Simulation summary

* Ba₂TaSnO₆ (Fm-3m): DFT-HSE06 Poisson's ratio (Hill average) 0.292, longitudinal speed of sound in a polycrystal 5.615 km/s, transverse speed of sound in a polycrystal 3.045 km/s, elastic Debye temperature 411.0 K
* Na₄AuBr₂Cl (P2/m): DFT-PBEsol mean electron mass 0.34 electron masses
* ZnSiN2 (R-3m), -0.5% uniaxial strain along [11-20]: PET-OMat-S+D3(BJ) (machine-learned potential) volume 8.5 Å³ per atom
* Cs₂AuCdI (P4/nmm), at 2 GPa: PBEsol+D3 density of states within about 0.2 eV of the Fermi level 0.258 states/eV per atom
* Ba₂PtH₄ (I4/mmm): DFT-r2SCAN static permittivity 14.2
* Si (Ia-3), -1.5% uniaxial strain along [001]: GFN1-xTB (tight binding) energy relative to the unstrained cell 1.657 meV/atom, uniaxial stress, positive in tension -1.778 GPa
* TaGeSe2 (P-6m2): DFT-r2SCAN resistivity times mean free path, ρλ (in the basal plane) 13.05 10⁻¹⁶ Ω m²
* Sr2CrNbO6 (C2/m), +3% uniaxial strain along [010]: DFT-HSE06 (remark: not the ground state) largest spin moment on one atom 2.553 μB, energy relative to the unstrained cell 8.879 meV/atom, uniaxial stress, positive in tension 7.771 GPa
* CaMg5As4 (P-3m1): DFT (LDA) hole mass (harmonic mean over directions) 0.206 m_e, shear modulus (Hill average) 32.84 GPa, Young's modulus (Hill average) 83.08 GPa, elastic constant C11 109.4 GPa, elastic constant C12 47.21 GPa
* ordered Sn₀.₁Ge₀.₃Si₀.₆ (I-4m2): PBE0 calculated band gap 1.52 eV
* MgSnO₂ (I4mm), +1% biaxial strain in the (100) plane, other dimensions held: PET-OMat-S+D3(BJ) (machine-learned potential) (remark: without LO-TO splitting) top optical phonon 556 cm⁻¹
* In₂GaN₃ (P3m1): DFT-PBEsol volume 14.1 Å³ per atom